| Compound | Symmetry | Case | Functional | Remark | Result |
|---|---|---|---|---|---|
| amorphous In-Ga-Zn oxide (In:Ga:Zn = 4:2:3) | - | Zn atom (bonded to 4 O; 3.75 Å from the defect) at interstitial H (charge -1; as H on metal; nearest metals Ga at 1.6 Å, Zn at 2.0 Å, In at 2.7 Å, Zn at 3.0 Å and Zn at 3.3 Å) | r2SCAN meta-GGA | not checked against measurements; a learned potential made the glass; usually not the lowest form at this charge; without the cell's charged background, about 0.2 eV higher per unit of positive charge; with the core hole its sign may differ | Zn 1s binding energy shift in the initial-state approximation, relative to the Zn mean in the pristine film 0.44 eV; initial-state Zn 1s core-level binding energy shift relative to the same atom in the defect-free structure -0.04 eV |
| reaction AlH3(N(CH3)3)* → AlH3* + N(CH3)3* on Al-terminated θ-CuAl2(001) | - | - | rev-vdW-DF2 | this method puts whole depositions too far uphill | Δ$_{r}$E for separately adsorbed species 0.20 eV |
| bare Ru(0001) surface | - | band of the twist of CH2 bonded to C and S (mixed with the rock of CH3 bonded to C; one mode per cell) at the reacting site after the step EtSH → SEt* + H* (EtSH dissociates at a bond to H), in-plane cell area of 1.0 nm² | rev-vdW-DF2 | not checked against measurements; the product may have lower forms | infrared band strength per cell for out-of-plane polarisation 0.0 km/mol |
| amorphous multicomponent oxide with In, Ga and Zn cations in a mole ratio of 5:1:6 | - | 13 non-hydroxyl O atoms (those within 4 Å of the defect) at an O vacancy holding two H (charge +2; as one H on metal and a hydroxyl; the missing O was bonded to 1 In, 1 Ga and 1 Zn; nearest metals Zn at 1.7 Å, Ga at 2.0 Å, In at 2.8 Å, Zn at 3.3 Å and Zn at 3.3 Å) | r2SCAN meta-GGA | not checked against measurements; a learned potential made the glass; without the cell's charged background, about 0.2 eV higher per unit of positive charge | average initial-state O 1s core-level binding energy shift relative to the same atoms in the defect-free structure 0.16 eV |
| a-InGaZnO$_{4}$ at a low density of 5.24 g/cm³ | - | In atom (bonded to 4 O; 3.73 Å from the defect) at an O vacancy holding one H (charge +1; as H on metal; the missing O was bonded to 1 In and 2 Zn; nearest metals In at 1.9 Å, Zn at 2.2 Å, Zn at 2.3 Å, Zn at 3.3 Å and In at 4.1 Å) | LAK on r2SCAN geometries | such values missed their lab check, which had only other elements; a learned potential made the glass; includes a lasting rearrangement of the glass | C_Q (e²qQ/h) of ¹¹⁵In -204 MHz |
| CuAu-type In$_{0.5}$Ga$_{0.5}$As | - | beryllium diffusing interstitially, an ordered alloy, path: the lowest for long-range travel within one plane, charge +2 | DFT (PBEsol) | a rival form or path lies close; not checked against measurements | lowest eigenvalue of the saddle-point elastic dipole tensor relative to the orientation-averaged ground state (positive for lattice expansion) -1.1 eV; second-largest eigenvalue of the migration dipole tensor P$_{sad}$ − ⟨P$_{gs}$⟩, ground state averaged over its orientations, positive sign for dilation -0.9 eV; ΔP$_{max}$, largest principal elastic dipole of the transition state after subtracting the orientation-averaged ground-state dipole (positive for dilatation of the crystal) 1.9 eV |
| non-crystalline HfO$_{2}$ with 6.7 surface OH groups per square nanometer | - | reaction [C2H3O2]* + HfCp2Cl2 → Cl* + [C2H3O2]Hf(C5H5)2Cl* (HfCp2Cl2 = dichlorobis(cyclopentadienyl)hafnium) at a full inhibitor layer of acetic acid (bound by AcOH + OH* → C2H3O2* + H2O; 6.7 per nm²), A = 1.19 nm² per cell | r2SCAN+rVV10 | an unconfirmed saddle; one patch of a glass that a learned potential made | Hf–O distance between the reacting atoms in the transition state 2.89 angstrom; shorter reacting Cl-Hf distance at the transition state 2.49 angstrom; transition-state Cl-Hf distance of the reacting pairs, longer of the two 3.14 angstrom |
| rock-salt zirconium mononitride | Fm$\bar{3}$m, #225 | interstitial fluorine, at the energy minimum of the migration path | DFT (PBEsol) | not checked against measurements | defect relaxation volume 10.8 Å3 |